At the r2SCAN meta-GGA level, an O atom (bonded to 3 In and 1 Zn at 1.96 to 2.30 Å) in reduced-density amorphous InGaZnO<sub>4</sub> (ρ = 5.53 g cm⁻³) (pristine, quenched model 1) (remark: such values missed their lab check; a learned potential made the glass) shows a ¹⁷O quadrupole coupling constant (C_Q) of 3.17 MHz and a quadrupolar asymmetry parameter η<sub>Q</sub> of 0.34.